formula; space group; system; method; result
PbSi3C4; P3m1, No. 156; uniaxial strain ∥ [11-20]: +1.5%; MACE-MPA-0 (machine-learned potential); "strain energy Es 2.413 meV atom⁻¹; tension-positive uniaxial stress 4.114 GPa"
inverse perovskite Ca3SnO; -; uniaxial strain ∥ [001]: +2.25%; r2SCAN+rVV10; "strain energy Es 3.990 meV atom⁻¹; tension-positive uniaxial stress 2.383 GPa"
zinc-blende CdS; F-43m; +1.5% biaxial strain in the (111) plane; DFT (PBE); "strain energy Es 3.401 meV atom⁻¹; average in-plane normal stress (+ tensile, − compressive) 1.379 GPa"
ZrGeSi2O8; C2/m, No. 12; biaxial ε∥ = +2.4%, (001) plane; rigid-ion Morse (force field); "strain energy Es 15.41 meV atom⁻¹; average in-plane normal stress (+ tensile, − compressive) 10.31 GPa"
TiVSi4; Amm2, No. 38; uniaxial strain ∥ [001]: -3%; PET-OMat-S (machine-learned potential); "strain energy Es 6.700 meV atom⁻¹; tension-positive uniaxial stress -5.357 GPa"
Fe8Co5Pd3; Cmm2, No. 35; +3% biaxial (001) strain at constant perpendicular cell length; PET-OMat-S (machine-learned potential); "strain energy Es 25.07 meV atom⁻¹; average in-plane normal stress (+ tensile, − compressive) 10.01 GPa"
W2GeSi3; Amm2, No. 38; biaxial ε∥ = -2.25%, (001) plane; MACE-MPA-0 (machine-learned potential); "strain energy Es 27.84 meV atom⁻¹; average in-plane normal stress (+ tensile, − compressive) -14.81 GPa"
Cs2CdPbBr6; Fm-3m, No. 225; biaxial ε∥ = -2%, (001) plane; PET-OMat-S (machine-learned potential); "strain energy Es 4.782 meV atom⁻¹; average in-plane normal stress (+ tensile, − compressive) -1.020 GPa"